Simulation summary

compound	space group	case	functional	E_f [eV/atom]
CaEuRu4P4	P4/mmm	-	r2SCAN	-1.1
orthorhombic sodium zinc phosphate	Cmcm	-	r2SCAN	-2.2
rhombohedral CeN₂Sc	R-3m	-	r2SCAN	-1.8
monoclinic CuITe₂	P2₁/c	-	r2SCAN+rVV10	-0.1
tetragonal InPt₂U₂	P4/mbm	spin polarization neglected	r2SCAN	-0.5
cubic GdPd₄Tl₃	Im-3m	-	PBE	-0.3
monoclinic BaInLiP₂	P2₁/c	-	PBE	-0.8
rhombohedral BiPd₂Sn₃	R3m	-	r2SCAN	-0.3